Relaxed structures from a DFT study of the etch step CH3Cl(g) → CH3 (on 3 Ti) + Cl (on 3 Ti) (CH3Cl breaking its C-Cl bond) on bare TiN(111), ending in Ti

They can include metastable forms and reference structures, such as a clean host or a free molecule. Learned potentials proposed many of the starting structures, and made any amorphous part.

A slab (CClH3N36O12Ti48, net moment 9 μB), relaxed in r2SCAN+rVV10 with the first 48 atoms held:
101
Lattice="10.3475 0 0 -5.1737 8.9612 0 0 0 27.5" pbc="T T F"
O 1.725 0 6
O 6.898 0 6
O -0.862 1.494 6
O 4.311 1.494 6
O 1.725 2.987 6
O 6.898 2.987 6
O -0.862 4.481 6
O 4.311 4.481 6
O -3.449 5.974 6
O 1.725 5.974 6
O -0.862 7.468 6
O 4.312 7.468 6
Ti 3.449 0 6.95
Ti 8.623 0 6.95
Ti 0.862 1.494 6.95
Ti 6.036 1.494 6.95
Ti -1.725 2.987 6.95
Ti 3.449 2.987 6.95
Ti 0.862 4.481 6.95
Ti 6.036 4.481 6.95
Ti -1.725 5.974 6.95
Ti 3.449 5.974 6.95
Ti -4.311 7.468 6.95
Ti 0.862 7.468 6.95
N 0 0 8.169
N 5.174 0 8.169
N 2.587 1.494 8.169
N 7.761 1.494 8.169
N 0 2.987 8.169
N 5.174 2.987 8.169
N -2.587 4.481 8.169
N 2.587 4.481 8.169
N 0 5.974 8.169
N 5.174 5.974 8.169
N -2.587 7.468 8.169
N 2.587 7.468 8.169
Ti 1.725 0 9.389
Ti 6.898 0 9.389
Ti -0.862 1.494 9.389
Ti 4.311 1.494 9.389
Ti 1.725 2.987 9.389
Ti 6.898 2.987 9.389
Ti -0.862 4.481 9.389
Ti 4.311 4.481 9.389
Ti -3.449 5.974 9.389
Ti 1.725 5.974 9.389
Ti -0.862 7.468 9.389
Ti 4.312 7.468 9.389
N 3.447 0.001 10.627
N 8.624 0 10.628
N 0.862 1.494 10.63
N 6.038 1.494 10.626
N -1.723 2.986 10.627
N 3.448 2.985 10.627
N 0.861 4.479 10.627
N 6.035 4.48 10.625
N -1.725 5.976 10.626
N 3.449 5.974 10.626
N -4.312 7.469 10.628
N 0.863 7.467 10.625
Ti 0.002 0.004 11.874
Ti 5.175 0 11.864
Ti 2.58 1.492 11.875
Ti 7.761 1.492 11.863
Ti 0.003 2.98 11.874
Ti 5.174 2.985 11.862
Ti -2.588 4.482 11.863
Ti 2.586 4.48 11.864
Ti -0.001 5.973 11.861
Ti 5.173 5.974 11.862
Ti -2.587 7.467 11.863
Ti 2.587 7.467 11.863
N 1.724 0.001 13.096
N 6.902 -0.001 13.079
N -0.861 1.494 13.097
N 4.311 1.496 13.08
N 1.722 2.982 13.091
N 6.895 2.986 13.079
N -0.86 4.482 13.078
N 4.313 4.481 13.078
N -3.451 5.977 13.078
N 1.724 5.976 13.078
N -0.861 7.465 13.08
N 4.31 7.465 13.082
Ti 6.035 1.489 14.204
Ti 3.451 2.995 14.2
Ti 8.61 3.004 14.197
Ti 0.868 4.487 14.199
Ti 6.039 4.484 14.206
Ti -1.728 5.97 14.204
Ti 3.446 5.968 14.208
Ti 0.863 7.471 14.207
Ti 6.033 7.461 14.203
Ti -1.707 8.958 14.201
Ti 3.446 8.955 14.204
Ti 0.858 1.488 14.265
Cl 0.557 1.077 16.718
H 0.553 3.32 17.535
H 2.194 2.587 17.579
C 1.141 2.446 17.801
H 0.967 2.118 18.822

A slab (CClH3N36O12Ti48, net moment 6.7 μB), relaxed in r2SCAN+rVV10 with the first 48 atoms held:
101
Lattice="10.3475 0 0 -5.1737 8.9612 0 0 0 27.5" pbc="T T F"
O 1.725 0 6
O 6.898 0 6
O -0.862 1.494 6
O 4.311 1.494 6
O 1.725 2.987 6
O 6.898 2.987 6
O -0.862 4.481 6
O 4.311 4.481 6
O -3.449 5.974 6
O 1.725 5.974 6
O -0.862 7.468 6
O 4.312 7.468 6
Ti 3.449 0 6.95
Ti 8.623 0 6.95
Ti 0.862 1.494 6.95
Ti 6.036 1.494 6.95
Ti -1.725 2.987 6.95
Ti 3.449 2.987 6.95
Ti 0.862 4.481 6.95
Ti 6.036 4.481 6.95
Ti -1.725 5.974 6.95
Ti 3.449 5.974 6.95
Ti -4.311 7.468 6.95
Ti 0.862 7.468 6.95
N 0 0 8.169
N 5.174 0 8.169
N 2.587 1.494 8.169
N 7.761 1.494 8.169
N 0 2.987 8.169
N 5.174 2.987 8.169
N -2.587 4.481 8.169
N 2.587 4.481 8.169
N 0 5.974 8.169
N 5.174 5.974 8.169
N -2.587 7.468 8.169
N 2.587 7.468 8.169
Ti 1.725 0 9.389
Ti 6.898 0 9.389
Ti -0.862 1.494 9.389
Ti 4.311 1.494 9.389
Ti 1.725 2.987 9.389
Ti 6.898 2.987 9.389
Ti -0.862 4.481 9.389
Ti 4.311 4.481 9.389
Ti -3.449 5.974 9.389
Ti 1.725 5.974 9.389
Ti -0.862 7.468 9.389
Ti 4.312 7.468 9.389
N 8.624 0 10.624
N 0.862 1.494 10.623
N 6.031 1.491 10.627
N -1.726 2.988 10.624
N 3.445 2.987 10.627
N 0.864 4.488 10.627
N 6.037 4.476 10.626
N -1.724 5.974 10.631
N 3.452 5.975 10.627
N -4.307 7.463 10.63
N 0.863 7.47 10.627
N -1.728 8.959 10.631
Ti 2.581 1.488 11.872
Ti 7.746 1.492 11.855
Ti 0.005 3.003 11.851
Ti 5.166 2.983 11.862
Ti -2.583 4.479 11.873
Ti 2.589 4.484 11.866
Ti -0.004 5.981 11.87
Ti 5.179 5.969 11.866
Ti -2.583 7.464 11.871
Ti 2.594 7.472 11.868
Ti -5.163 8.946 11.854
Ti -0.01 8.957 11.87
N -0.863 1.494 13.01
N 1.715 0.002 13.105
N 6.906 0.007 13.081
N 4.315 1.506 13.077
N 1.717 2.989 13.081
N 6.903 2.977 13.08
N -0.854 4.461 13.082
N 4.31 4.478 13.091
N 1.729 5.978 13.079
N 6.899 5.968 13.1
N -0.864 7.468 13.12
N 4.3 7.475 13.077
Ti 3.439 0.021 14.204
Ti 8.653 0.039 14.229
Ti 0.799 1.517 14.219
Ti 6.028 1.49 14.199
Ti -1.697 2.947 14.227
Ti 3.432 2.979 14.205
Ti 6.037 4.442 14.202
Ti 0.864 4.49 14.198
Ti -1.722 5.944 14.204
Ti 3.458 5.991 14.207
Ti 0.901 7.48 14.202
Ti 6.023 7.459 14.191
C -0.853 1.492 15.879
Cl -2.6 7.475 16
H 8.984 0.612 16.339
H 0.152 1.489 16.361
H -1.357 2.365 16.355
